First-principles data

Calculations on fcc copper with LDA yield an aggregate shear-wave velocity V_S of 2.549 km/s and a θ_D from the mean sound velocity of 382.1 K. In experiments on it, the transverse speed of sound is 2260 m/s (mean value) and the Debye temperature is 343 K (calorimetric, low temperature). Calculations on TaAsCl (R3m) (under +2.4% shear between [11̄00] and [0001]) with PBE+D3(BJ) yield a calculated band gap of 0.00 eV. With MACE-MPA-0 (machine-learned potential), we obtain for BiRu₃Hf₃As₂ (P3) an average volume per atom of 17.6 Å^3/atom. Calculations on ordered Si₀.₁₂₅Ge₀.₈₇₅ (P4̄3m) with LDA yield a bulk modulus B_0 of 77 GPa. Calculations on La2ScV (Pmm2) with LDA yield a net magnetic moment μ of 0.51 μ_B/atom. With r²SCAN, we obtain for Sn2Si2CGe3 (Cmm2) a density of states N(E) averaged over approximately E_F ± 0.4 eV of 0.032 states/eV per atom. With PET-OMat-S (machine-learned potential), we obtain for FeBi₂YO₆ (R3) a lowest zone-center optical phonon frequency (negative if imaginary) of 74.56 cm⁻¹. Calculations on Ta₄Co₂K₂O₁₃ (C2/m) with PBE+U yield a net magnetic moment μ of 0.29 μ_B/atom. Calculations on AgCuNi₂ (Amm2) with PBEsol yield a largest on-site spin moment of 0.157 μB. With PBEsol, we obtain for Cd₅S₂Se₂Te (I4mm) a density of states N(E) averaged over approximately E_F ± 0.2 eV of 0.138 states/eV per atom. Calculations on Cd₃Hg₃STe₅ (Pmmm) with PBE yield a density of states N(E) averaged over approximately E_F ± 0.4 eV of 0.380 states/eV per atom. Calculations on Fe5ZnO8 (F-43m) with PBE yield an average volume per atom of 10.8 Å^3/atom. With PBEsol, we obtain for TiNbAlC (P-3m1) (+1.5% biaxial strain in the (0001) plane, other dimensions held) a density of states N(E) averaged over approximately E_F ± 0.2 eV of 0.322 states/eV per atom, a strain energy per atom of 6.781 meV atom⁻¹ and a mean in-plane stress σ_∥ (positive = tensile) of 5.631 GPa. With r²SCAN, we obtain for a two-dimensional (2D) nanosheet of ScNaI₄ an electron affinity χ of 4.48 eV. Calculations on bismuth scandium oxide (R3c) with PBEsol (remark: doubtful: it includes the strain energy of another functional's geometry) yield an E_form of -2.41 eV atom⁻¹. Calculations on AgNi (R3̄m) (under an applied pressure of 1.5 GPa) with PBE yield a net magnetic moment μ of 0.17 μ_B/atom.